DFT results

We ran r²SCAN+rVV10 on a 6-atom Re cluster on Ta(110) (lowest flat-lying form) and found that its shortest Re-Re distance within the cluster is 2.52 Å, its shortest distance to a surface Ta atom is 2.47 Å, its net Bader charge on the cluster is -3.52 e, its net Hirshfeld spin moment on the cluster is 0.0 μB and its adhesion energy against the free cluster frozen in this shape (positive if bound) is 26.90 eV.

We ran r²SCAN on As on N's site next to Cd on Ga's site in wurtzite GaN in P63mc (in its lowest form at each charge) (remark: the pair may not be bound; not checked against measurements) and found that its lowest principal value of the elastic dipole (positive if it expands the crystal) (charge -1, Fermi level at the valence band top) is 29.5 eV, its middle principal value of the elastic dipole (positive if it expands the crystal) (charge -1, Fermi level at the valence band top) is 31.3 eV and its highest principal value of the elastic dipole (positive if it expands the crystal) (charge -1, Fermi level at the valence band top) is 31.3 eV.

When the ligand transfer O* + MoF6 → O-MoF5* + F*, which hands F to a top Mg atom (originally bonded to 5 O) on clean MgO(100) (1.41 nm^2 surface supercell) is calculated with transition-state theory on r²SCAN+rVV10 (remark: not checked against measurements; a higher saddle may lie on the way; a lower path may exist; the path was followed in a higher electronic state), the log10 of the rate constant of crossing the barrier in s⁻¹ (from the adsorbed state, 150 °C) is -4.9, the log10 of the rate constant of crossing the barrier in s⁻¹ (from the adsorbed state, 250 °C) is -1.2 and the log10 of the rate constant of crossing the barrier in s⁻¹ (from the adsorbed state, 350 °C) is 1.3.

When the reaction Ru(Me-amd)2* → Ru(Me-amd)* + Me-amd* on Al/Ru-terminated RuAl(110) (Me-amd: N,N'-dimethylacetamidinate) is calculated with optB88-vdW//rev-vdW-DF2 (remark: this method puts whole depositions too far uphill), the reaction energy (each species adsorbed separately) is 0.47 eV.

We ran r²SCAN on HSE06 geometries on C on O's site next to N on O's site in monoclinic ZrO2 in P21/c (charge +2, spin 1/2, on the O site with 3 Zr at a mean 2.09 Å and the O site with 3 Zr at a mean 2.09 Å, about C1 symmetry, nucleus: Zr with 5 O at 2.06 to 2.18 Å, 1 N at 2.28 Å and 1 C at 2.29 Å, 2.29 Å from the atom with the most spin) (remark: hardly checked against measurements for such a metal; much of the isotropic part may be the PAW potential's error; the isotropic part is numerically unsure by about 3 MHz; the orbital term is left out, and may be large; the isotropic part lacks core polarization; in a test radical the isotropic part was over 25% off the all-electron value) and found that its isotropic ⁹¹Zr hyperfine coupling a is 16.7 MHz.

We ran PBEsol ΔSCF on r²SCAN+rVV10 geometries on a C atom (in C5H7O2; bonded to 3 H and C; one of 2 alike) of reacted acetylacetone (enol) (split into C5H7O2 (on Y) and H (on O)) on bare bixbyite Y2O3(111) (coverage 0.52 per nm²) (remark: not checked against measurements; other products may be lower) and found that its core-level C 1s binding-energy shift (relative to C bonded to 3 H and C in gaseous Hacac, a mean over 2 such atoms) is -0.72 eV.

We ran r²SCAN+rVV10 on an MFM capacitor at V = 0 (film: Pca21 ZrO₂ (111), both electrodes: Ru (0001)) (6 cation planes thick, hcp Ru strained to fit the film, abrupt single-domain model, polarization counted from cubic fluorite, with 1/2 O removed for each outermost cation at its top interface, polarized away from the top interface) (remark: the same calculation in HSE06 missed its lab check) and found that its electron barrier (interface that the polarization points away from) is 1.43 eV, its electron barrier (interface that the polarization points toward) is 1.83 eV, its hole barrier (interface that the polarization points away from) is 2.92 eV and its hole barrier (interface that the polarization points toward) is 2.52 eV.

When the loss of one H atom from adsorbed CH₃CH₂I to the Mo(110) surface, leaving CH₂CH₂I* and H*, at a bromine precoverage of 5.3 atoms per nm² (cell cross-section 1.12 nm^2) is calculated with rev-vdW-DF2 (remark: the layer rearranges into a higher form than its reference, and a lower one may exist; the saddle is mainly another motion than the bond's breaking; further bonds break past the saddle), the C-H distance in the transition state (breaking bond) is 1.17 Å, the magnitude of the transition state's imaginary frequency (rigid slab) is 74 cm-1, the net Bader charge on the adsorbate in the transition state is -0.28 e and the zero-point correction to the forward barrier is -0.10 eV.

We ran r²SCAN+rVV10 on the band of the Hf-N stretch of N bonded to two C and Hf (mixed with the skeletal bend at N bonded to two C and Hf; N-C stretch of CH2 bonded to C and N; the lower in wavenumber of 2 such; 2 modes per cell) at the reacting site before the step O-H* + O-Hf(NEtMe)3* → (O)2Hf(NEtMe)2* + HNEtMe (earlier: Hf(NEtMe)4 binds at O-H and loses NEtMe as HNEtMe) on amorphous SiO2 with 4.1 OH per nm² (1.5 nm² cell) (remark: one small patch, and a learned potential made the glass) and found that its mean length of the stretching bonds is 2.044 Å, its Cartesian force constant between the bond's two atoms (along the bond) is 17.2 eV/Å² and its share of the named motion in the band is 33 %.

When a Fᵢ center in cubic gold in Fm3̄m (HF and H₂ partial pressures of 1 bar each, compound formation neglected) is calculated with PBEsol on rescaled r²SCAN geometries (remark: not checked against measurements), the log10 of the solubility in F atoms per host atom (100 °C) is -47.2, the log10 of the solubility in F atoms per host atom (400 °C) is -28.0 and the log10 of the solubility in F atoms per host atom (800 °C) is -19.0.

When a single Cl atom on pristine freestanding graphene is calculated with r²SCAN+rVV10 (remark: r2SCAN+rVV10 missed the one such barrier measured; bonds of the sheet break open), the energy relative to the free atom (at the transition state for passing through) is 12.80 eV and the energy relative to ½ Cl2 (at the transition state for passing through) is 14.09 eV.

We ran LDA on a parallel bilayer of GaSe-type AlSe on GaSe in AbbA BccB stacking (sites lettered from the bottom, anions in capitals, strained to a common lattice) (remark: not checked against measurements) and found that its interlayer spacing between the facing atomic planes is 3.145 Å, its electrostatic potential step (vacuum above minus below) is 29.0 mV, its interlayer shear mode of rigid layers is 14.4 cm-1 and its interlayer breathing mode of rigid layers is 26.9 cm-1.

We ran HSE06 on r²SCAN geometries on an O atom (bonded to 1 In, 2 Ga and 1 Zn; 3.60 Å from the defect) at an O vacancy (charge 0; the missing O was bonded to 1 In and 2 Zn; nearest metals Zn at 1.6 Å, In at 1.6 Å, Zn at 1.9 Å, Ga at 3.4 Å and Ga at 3.6 Å) in In-Ga-Zn oxide (amorphous, 1:2:1 metal atomic ratio) (remark: such values missed their lab check; a learned potential made the glass; the sign means little, as η is near 1) and found that its quadrupole coupling C_Q of ¹⁷O is -2.66 MHz.

We ran rev-vdW-DF2//r²SCAN+rVV10 on the reaction Ga(CH3)3(g) → Ga(CH3)2* + CH3* (dissociative adsorption; Ga(CH3)2 goes to the P atom and CH3 to the In atom) at two top atoms that face each other across a trough (bare In and bare P) on bare InP (110) surface (slab area 1.47 nm² per cell) (remark: not checked against measurements) and found that its adsorption energy before reaction (negative if bound) is -1.02 eV and its reaction energy (from the separated reactants to the product) is -0.96 eV.

We ran r²SCAN ΔSCF on r²SCAN+rVV10 geometries on a C atom (in C7H9Ru; bonded to 3 C and Ru) of the adsorbed product of the step Ru(EtCp)2 → Ru(EtCp)* + EtCp* on bare Ir(111) (coverage 0.98 per nm²) (remark: its lab check passed, but had no case like this; the product may have lower forms) and found that its core-level C 1s binding energy (from the Fermi level, calibrated to one measured line) is 284.47 eV.

When an Ir_Si center in zinc-blende SiGe in F4̄3m (an ordered alloy, charge 0, spin 1/2, about C3v symmetry, nucleus: Ge with 4 Si at 2.40 to 2.41 Å, 6.13 Å from the atom with the most spin, mean of 3 alike) is calculated with DD-PBE0 on HSE06 geometries (remark: the isotropic part lacks core polarization), the isotropic ⁷³Ge hyperfine coupling a is -8.85 MHz and the axial ⁷³Ge hyperfine coupling b (A∥ = a + 2b) is -0.92 MHz.